First-principles data

At the r2SCAN level, AgAl [P-6m2] shows a hyperbolic window width ΔE of 0.00 eV, a chroma in the L*a*b* color space of 3, a lightness in CIE L*a*b* colour space of 88, an a* of -1, a b* of -3 and a minimum plasma energy over polarizations of 6.63 eV.

At the r2SCAN+rVV10 level, Ge₂TeCl₃ [P3m1] shows a hyperbolic window width ΔE of 0.31 eV, a chroma in the L*a*b* color space of 11, a lightness in CIE L*a*b* colour space of 53, an a* of 2, a b* of -10 and a minimum plasma energy over polarizations of 0.11 eV.

At the r2SCAN level, Ag₄Cl [Cmcm] shows a hyperbolic window width ΔE of 1.43 eV, a chroma in the L*a*b* color space of 16, a lightness in CIE L*a*b* colour space of 74, an a* of 11, a b* of 11 and a minimum plasma energy over polarizations of 0.64 eV.

At the r2SCAN level, Nb₂Se [P4/nmm] shows a hyperbolic window width ΔE of 0.00 eV, a chroma in the L*a*b* color space of 6, a lightness in CIE L*a*b* colour space of 75, an a* of 2, a b* of 5 and a minimum plasma energy over polarizations of 1.60 eV.